a lone Ta adatom at a step of Pt(100) whose edge runs along a close-packed row was studied in r2SCAN+rVV10 (remark: this method missed its lab check on barriers; the adatom is metastable, as it's lower once it enters or rearranges the surface), where its energy barrier for hops parallel to the step, at its lower edge equals 1.100 eV.

Within r2SCAN, an O vacancy with added 2 H near the interface of SiO2 on the polar faces of 4H-SiC (0.7 Å into a-SiO2 from interface 2, SiO2/4H-SiC(000-1) (C face)) (remark: one site in one model; not checked against measurements) is found to have a binding energy (positive if bound) relative to 2 separate atoms of interstitial H 7.0 Å into the 4H-SiC (Fermi level at the VBM of 4H-SiC) of 3.96 eV, a binding energy (positive if bound) relative to 2 separate atoms of interstitial H 7.0 Å into the 4H-SiC (Fermi level at mid-gap of 4H-SiC) of 6.56 eV and a binding energy (positive if bound) relative to 2 separate atoms of interstitial H 7.0 Å into the 4H-SiC (Fermi level at the CBM of 4H-SiC) of 4.33 eV.

an O vacancy in the interfacial region between Al2O3 and the In-terminated InP(001) substrate (0.1 Å into the amorphous Al2O3 from interface 1, the upper cation-terminated (001) face of InP against Al2O3, at a site bonded to 1 Al + 2 In, Fermi level at the VBM of InP, against O2 molecules) was studied in HISS (remark: one site in one model; includes a wider rearrangement of the stack; not checked against measurements), where its ΔE_f, charge state 0 equals 4.66 eV and its ΔE_f, charge state -2 equals 9.19 eV.

Within HSE06, Ag incorporated on the Ge sublattice (AgGe) in rutile GeO2 (#136) (μ_tot(q = 0) = 1 μB, μ_tot(q = -1) = 2 μB) (remark: such energies were too low in their lab check) is found to have a vertical emission energy for radiative electron capture at charge state 0 of 1.34 eV, a vertical optical ionization energy, electron to the conduction band, initial charge state -1 of 3.20 eV, a vertical luminescence energy for valence-band hole capture, initial defect charge -1 of 0.58 eV and a vertical hole photoionization energy of the defect in charge state 0 of 2.43 eV.

Ta migration by the vacancy mechanism in IrAl (Pm-3m) (on Al's site, paired with a vacancy of Al) was studied in PBEsol on r2SCAN geometries (remark: the same calculation in r2SCAN missed its lab check; may not be converged with the cell's size), where its extrinsic diffusion activation energy (fixed vacancy concentration) equals 3.57 eV.

Within PBEsol, an ordered alloy with Ge on 1 of 16 Mo sites in Mo (#229) (neutral Mo15Ge supercell, space group Pm-3m, uniaxial tension along [100], transverse stresses relaxed) is found to have a σ_true at 13.8% tensile strain of 24.3 GPa and a σ_true at 15% tensile strain of 23.4 GPa.

Within rev-vdW-DF2, SiH3Cl adsorbed on Si-terminated IrSi(011) (axes b < a < c) precovered with 4.4 PF3 per nm² (1.57 nm² cell) is found to have a Bader charge on the adsorbate (net) of 0.03 e, an adsorption-induced work function change of -0.24 eV and a highest-frequency harmonic mode of the adsorbate of 2202 1/cm.

An O atom (bonded to 3 Ga at 1.80 to 1.96 Å) in a-Ga2O3 (quenched sample no. 5, free of defects) was studied in HSE06 on r2SCAN geometries (remark: such values missed their lab check; a learned potential made the glass), where its ¹⁷O quadrupolar coupling constant C_Q equals 5.70 MHz.

A Si atom (in a molecule with no bond to the surface; bonded to 3 O and C) of intact adsorbed SiPh(OMe)3 on β-Si3N4(0001) surface with 6.0 NH2 and 6.0 NH groups per nm² (coverage 0.67 × 10¹⁴ cm⁻²) was studied in PBEsol ΔSCF on r2SCAN+rVV10 geometries (remark: not checked against measurements), where its Si 2p3/2 core-level shift vs. Si bonded to 3 O and C in gas-phase SiPh(OMe)3 equals -0.57 eV.

Within PBEsol on HSE06 geometries, a complex of interstitial O and interstitial F (O(i)–F(i)) in zinc-blende SiGe (#216) (an ordered alloy, charge 0, spin 1/2, about Cs symmetry, nucleus: Ge with 4 Si at 2.40 Å, 3.83 Å from the atom with the most spin) (remark: this charge is never the stable one; sensitive to the k-mesh; the isotropic part lacks core polarization) is found to have an isotropic hyperfine coupling A_iso of the ⁷³Ge nucleus of -9.90 MHz and a ⁷³Ge dipolar hyperfine constant T (A∥ = a_iso + 2T) of -2.14 MHz.

Within rev-vdW-DF2, an ordered monolayer of the alkyne C20H38 (R-C≡CH → RCC* + ½ H2, R = octadecyl) on clean Co(0001) (grafting density 5.44 molecules/nm², 2 per simulation cell) (remark: not checked against measurements) is found to have a ΔE_rxn per molecule (vs uncoated surface + gas, negative if favourable) of -3.34 eV, a monolayer formation energy per unit area from the uncoated surface and the gas (negative if favourable) of -18.2 eV/nm² and a substrate workfunction (WF) before SAM deposition of 5.23 eV.

A complex of interstitial F and a C self-interstitial (F(i)–C(i)) in 4H-SiC (4H polytype, charge -2, Cs symmetry, atom: the defect's F, with 4 Si and 6 C as neighbours) was studied in r2SCAN (remark: further local modes may be missing), where its largest wavenumber from the one-atom partial Hessian (rest of the lattice frozen) equals 486 1/cm, its ν̃_E (intermediate-stiffness axis, all other atoms fixed) equals 442 1/cm and its lowest vibrational wavenumber from the single-atom partial Hessian (all other atoms frozen) equals 377 1/cm.